Calculated properties

Within r²SCAN+rVV10, the clean Pd(111) surface after uptake of 22.9 O atoms/nm² (0.79 nm² cell) (remark: a rebuilt layer, which a real surface needn't reach; from a provisional projection; its electronic state is in doubt; r2SCAN+rVV10's magnetism here may be an artefact) is found to have a mean ICOHP of the intact back bonds to Pd before the modification (surface Pd bonded to 1 O of the added atoms) of -0.87 eV and a mean ICOHP of the intact back bonds to Pd after the modification (surface Pd bonded to 1 O of the added atoms) of -0.88 eV.